When monoclinic Ga<sub>2</sub>Ag<sub>2</sub>TeS<sub>3</sub> [C2] (300 K) is calculated with r2SCAN, the cutoff frequency for 50% of the phonon heat transport in 100 nm grains is 36 cm-1 and the cutoff frequency for 90% of the phonon heat transport in 100 nm grains is 143 cm-1.